DFT results

Q: What does HSE06 at r²SCAN's lattice give for interstitial O in 4H-SiC (P63mc) (4H polytype, charge -2, C3v symmetry, atom: the defect's O, with 4 Si as neighbours) (remark: further local modes may be missing)?
A: The Einstein wavenumber ν̃_E in the stiffest direction with the remaining atoms held fixed is 668 cm⁻¹.

Task: estimate the DFT (r2SCAN) result for a Na interstitial complexed with B at a substitutional site in diamond cubic silicon (charge 0, C3v symmetry, atom: the defect's B, with 4 Si and 1 Na as neighbours).
Answer: Einstein wavenumber ν̃_E in the stiffest direction with the remaining atoms held fixed 640 cm⁻¹, Einstein wavenumber along the intermediate principal axis (all other atoms fixed) 474 cm⁻¹ and ν̃_E (softest axis, all other atoms fixed) 468 cm⁻¹

Q: What does DFT (r2SCAN) give for interstitial N complexed with a Hf-on-Al substitution in wurtzite aluminum nitride (charge -2, Cs symmetry, atom: the defect's N, with 5 Al, 1 Hf and 3 N as neighbours)?
A: The Einstein wavenumber ν̃_E in the stiffest direction with the remaining atoms held fixed is 791 cm⁻¹, the Einstein wavenumber along the intermediate principal axis (all other atoms fixed) is 670 cm⁻¹ and the ν̃_E (softest axis, all other atoms fixed) is 588 cm⁻¹.

Q: What does DFT (r2SCAN) give for a Ca-on-Al substitution complexed with a C-on-Al substitution in sapphire (aluminum oxide) (charge -2, C1 symmetry, atom: the defect's C, with 2 O, 1 Al and 1 Ca as neighbours)?
A: The Einstein wavenumber ν̃_E in the stiffest direction with the remaining atoms held fixed is 1034 cm⁻¹, the Einstein wavenumber along the intermediate principal axis (all other atoms fixed) is 828 cm⁻¹ and the ν̃_E (softest axis, all other atoms fixed) is 597 cm⁻¹.

Task: estimate the DFT (r2SCAN) result for a C-on-O substitution complexed with a C-on-O substitution in monoclinic hafnia (P2_1/c, No. 14) (charge 0, at a 4-fold site of O and a 3-fold site of O, C1 symmetry, atom: the other of the defect's two C, with 1 C and 3 Hf as neighbours).
Answer: Einstein wavenumber ν̃_E in the stiffest direction with the remaining atoms held fixed 992 cm⁻¹, Einstein wavenumber along the intermediate principal axis (all other atoms fixed) 743 cm⁻¹ and ν̃_E (softest axis, all other atoms fixed) 390 cm⁻¹

Q: What does HSE06 at r²SCAN's lattice give for a Ga-on-Si substitution complexed with an Al-on-Si substitution in α-quartz silicon dioxide (P3_221, No. 154) (charge -1, C1 symmetry, atom: the defect's Al, with 4 O as neighbours)?
A: The Einstein wavenumber ν̃_E in the stiffest direction with the remaining atoms held fixed is 625 cm⁻¹.

Q: What does DFT (r2SCAN) give for a H interstitial in β-silicon nitride (charge -1, Cs symmetry, atom: the defect's H, with 2 Si as neighbours)?
A: The Einstein wavenumber ν̃_E in the stiffest direction with the remaining atoms held fixed is 2054 cm⁻¹, the Einstein wavenumber along the intermediate principal axis (all other atoms fixed) is 1777 cm⁻¹ and the ν̃_E (softest axis, all other atoms fixed) is 1430 cm⁻¹.

Task: estimate the DFT (r2SCAN) result for a N-on-O substitution complexed with an Al-on-Ga substitution in IGZO (InGaZnO4) (P2/m, No. 10) (Ga and Zn ordered in rows, charge +2, C1 but nearly Cs symmetry, atom: the defect's N, with 1 O, 1 Al and 2 Zn as neighbours) (remark: the defect has a further local mode, which wasn't calculated).
Answer: Einstein wavenumber ν̃_E in the stiffest direction with the remaining atoms held fixed 742 cm⁻¹, Einstein wavenumber along the intermediate principal axis (all other atoms fixed) 647 cm⁻¹ and ν̃_E (softest axis, all other atoms fixed) 369 cm⁻¹